Computed values

| Compound | Space group | Case | Theory | Remark | Result |
|---|---|---|---|---|---|
| LuTaSe4 | P2/c, monoclinic | -1% [010] uniaxial strain | DFT-PBEsol | - | lowest zone-center optical phonon frequency (negative if imaginary) 39.45 cm-1 |
| TaB4 | P63/mmc | - | DFT-PBEsol | without LO-TO splitting | ω_max(Γ) 937 cm-1 |
| α-SnS | Pnma | -1% biaxial strain in the (100) plane | DFT-r2SCAN | - | d_max from S to its first coordination shell 2.636 Å; strain along the (100) plane normal 0.756 % |
| SrAu5Zn | I-4m2, tetragonal | - | DFT (LDA) | - | volume per atom 18.7 A^3/atom |